ZrSe₃ (zirconium triselenide) [#11], atomically thin sheet, thickness 1 layer
functional: r2SCAN+D3(BJ)
computed minimum direct band gap: 1.019 eV

zinc-blende cadmium telluride
functional: PBEsol
computed minimum direct band gap: 0.623 eV
expt.: band gap 1.47 eV (direct)